Q: What does the study of a defect (r2SCAN, against HSE06's band edges, with one trapped carrier's self-interaction removed) give for La on Ce's site in CeHf3O8 in P1?
A: The defect formation enthalpy at mid-gap EF under the growth conditions most favourable to the defect is 0.71 eV.

Task: estimate the r2SCAN+rVV10 result for Y4AgTe in P2_1/m (remark: the magnetic order is undecided).
Answer: maximum magnetic moment on an individual atom 0.23 μ_B, magnetization 0.01 T, abs((N_↑ − N_↓)/(N_↑ + N_↓)) at EF 16 % and energy by which FM order is favored over the best competing order 0.0 meV per magnetic atom

Q: What does the study of a defect in DD-RSH-CAM (with r2SCAN+rVV10's lattice and size correction) give for interstitial C (C_i) in SnBrCl in Pnma?
A: The DD-RSH-CAM donor ionization energy is 2.21 eV, the DD-RSH-CAM acceptor transition level of the defect relative to the valence band maximum is 1.98 eV and the deepest defect level from the nearest band edge (DD-RSH-CAM) is 1.95 eV.

Q: What does the study of a defect (r2SCAN+rVV10, against HSE06's band edges) give for In-site Li (LiIn) in In2SnTe in I-42d?
A: The defect formation enthalpy at mid-gap EF under the growth conditions most favourable to the defect is 1.39 eV.

Q: What does r2SCAN+rVV10 give for Heusler LiIrGa2?
A: The ρ is 10.37 g/cm^3, the energy relative to competing phases is -13 meV/atom, the atomisation energy per atom is 4.35 eV/atom and the N(EF) is 0.35 per eV per atom.

Task: estimate the r2SCAN result for the (111) facet of ZrAuAl2 in P4/mmm.
Answer: E_vac − EF 4.18 eV

Task: estimate the r2SCAN result for CuV5O12 in C2.
Answer: theoretical Eg 0.00 eV

Task: estimate the r2SCAN result for the (100) facet of La3ThN4 in Pm-3m.
Answer: surface formation energy 0.68 J/m²

Q: What does r2SCAN give for a neutral B vacancy defect (VB) in LiCa4B3N6 in Im-3m?
A: The change in total cell magnetization due to one vacancy is 1 μ_B.

Q: What does r2SCAN give for AgSb2As in P4mm?
A: The ρ is 7.28 g/cm^3, the energy relative to competing phases is 129 meV/atom, the atomisation energy per atom is 2.58 eV/atom and the N(EF) is 0.35 per eV per atom.

Q: What does r2SCAN+rVV10 give for Tl3UF7 in Cm (remark: the magnetic order is undecided)?
A: The maximum magnetic moment on an individual atom is 1.64 μ_B, the magnetization is 0.11 T and the energy by which FM order is favored over the best competing order is 0.0 meV per magnetic atom.

Task: estimate the r2SCAN+rVV10 result for ordered AgInSe0.5S1.5 in C2.
Answer: shear elastic modulus 13 GPa and Young's modulus 36 GPa

Q: What does r2SCAN+rVV10 give for the (111) facet of SiC6P2H18Cl4 in P2_1/c?
A: The surface formation energy is 0.15 J/m².

Q: What does HSE06 (on a learned potential's structures, which DFT didn't relax again where its forces were small, with any size correction from that potential's own relaxations, and in HSE06's lattice) give for Ni2Ge3O8 in C2/m?
A: The HSE06 diffusion barrier for interstitial copper along the most favourable path is 0.309 eV.

Task: estimate the r2SCAN result for the (100) facet of HfTiIr in Imma.
Answer: surface formation energy 2.43 J/m²

Q: What does r2SCAN+U (on a learned potential's structures, which DFT didn't relax again where its forces were small, with any size correction from that potential's own relaxations) give for wolframite-type nickel tungstate (ion: O, by: vacancy, directions: 3) (remark: here with no correction for the supercell's size)?
A: The migration barrier Em for 3D O diffusion by the vacancy mechanism is 2.55 eV.

Task: estimate the r2SCAN result for the (211) facet of Ca3TlN in Pm-3m.
Answer: surface formation energy 0.88 J/m²

Task: estimate the r2SCAN result for the (11-1) surface of Sn3(P2O7)2 in P21/c.
Answer: ionization potential 6.99 eV

Q: What does r2SCAN give for the (100) facet of cobalt sulfarsenide in Pca2_1 (no spin)?
A: The surface formation energy is 1.19 J/m².

Task: estimate the r2SCAN+rVV10 result for BaAg7Cl12 in Im-3 (remark: the magnetic order is undecided).
Answer: maximum magnetic moment on an individual atom 0.05 μ_B, magnetization 0.02 T, abs((N_↑ − N_↓)/(N_↑ + N_↓)) at EF 11 % and energy by which FM order is favored over the best competing order 0.0 meV per magnetic atom

Task: estimate the NEVPT2 result for ordered Mg0.75Cd0.125Zn0.125O in P4/mmm.
Answer: E(³T_2) of Ni²⁺ 1.029 eV, Ni²⁺ ³T_1(F) absorption band energy 1.77 eV and ligand-field excitation energy to the ³T_1(P) state of nickel(II) 3.33 eV

Q: What does r2SCAN+rVV10 give for fluorite calcium fluoride?
A: The ρ is 3.26 g/cm^3, the energy relative to competing phases is -1358 meV/atom and the atomisation energy per atom is 5.62 eV/atom.
Measurements on CaF2 (Fm-3m) find a density of 3.2 g/cm³ (fluorite, specific gravity) and a cohesive energy of 370 kcal/mol (total bonding energy per mole of formula units).

Task: estimate the r2SCAN+rVV10 result for BaAg2PbS3 in P2_1/c.
Answer: volume per atom 25.1 Å^3/atom

Task: estimate the r2SCAN+rVV10 result for CsDyS2 in P6_3/mmc.
Answer: ρ 5.25 g/cm^3 and energy relative to competing phases -153 meV/atom